Simulation summary

We ran harmonic transition-state theory on optB88-vdW//rev-vdW-DF2 on the reaction NH3* + O* → NH2* + OH* on Ru(0001) precovered with 7.9 O per nm² (1.02 nm² cell) (remark: the same calculation in rev-vdW-DF2 missed its lab check on clean surfaces' barriers; a lower minimum lies just before the saddle; no saddle was found on the path) and found that its log10 of the forward rate constant in s⁻¹ (200 °C, per site at unit coverages) is 3.1, its log10 of the forward rate constant in s⁻¹ (300 °C, per site at unit coverages) is 5.2 and its log10 of the forward rate constant in s⁻¹ (400 °C, per site at unit coverages) is 6.7.